Simulation summary

[r2SCAN+rVV10//rev-vdW-DF2] adsorbed HCOO on Mo(321) with preadsorbed I at 5.4 atoms/nm², 1.11 nm² cell (remark: the same calculation in rev-vdW-DF2 missed its lab check on clean surfaces; the layer rearranges into a higher form than its reference, and a lower one may exist): formation energy (against H2O(g), CH4(g) and H2(g)) = 0.87 eV, change in adsorption energy from the clean surface (positive if weaker) = 1.26 eV